Calculated properties

PBE0-D3(BJ) on r²SCAN+rVV10 geometries gives the reaction Zn-O + H2O → Zn-OH + H-O of one molecule with one Zn-O bond in InGaZnO4 with an amorphous structure (at one 2.06 Å bond picked as typical, with the attacked Zn bonded to 5 O, and the leaving O to 1 Ga, 1 Zn and 2 In at angles of 95°, 104° and 125° to the bond) (remark: the same calculation in r2SCAN+rVV10 missed its lab check on reaction energies; a learned potential made the glass; other bonds change too; the search is unsure in glasses with a metal; the molecule falls apart with no barrier; includes a lasting rearrangement of the glass) an overall reaction energy from the free gas molecule and guest-free glass to the product (negative if downhill) of 1.30 eV.